DFT results

alpha-Al2O3, ruthenium substitutional on aluminum (RuAl), charge +2, spin 3/2, about C3 symmetry, nucleus: Ru with 6 O at 1.89 to 1.96 Å, part of the defect and with the most spin by HSE06 (remark: transition-metal guests' couplings missed their lab check; the orbital term is left out, and may be large) -> ¹⁰¹Ru A-tensor principal component (smallest in magnitude) 69.1 MHz, A(¹⁰¹Ru) principal component of intermediate magnitude 69.9 MHz, A(¹⁰¹Ru) principal component of largest magnitude 69.9 MHz, core-polarization part of the isotropic ¹⁰¹Ru hyperfine coupling 20.7 MHz